{"formula": "HoNi2B2 (holmium nickel boride)", "sg": "C2/c, No. 15", "case": "spin polarization neglected", "xc": "r2SCAN", "ρ_calc [g/cc]": 8.52, "total density of states (TDOS) at EF [per eV per atom]": 0.444}